| crystal | space group | case | theory | result |
|---|---|---|---|---|
| C₁₂H₁₂Br₂Cl₂CuN₂ | P1̄ | ε_biax = -1.5% in the (001) plane | N12-SX | net spin moment 0.03 μB per atom |
| LaAlTeSe | Pm | uniaxially strained by -1.5% along [010] | hybrid DFT (HSE06) | mean atomic volume 26.9 Å3/atom |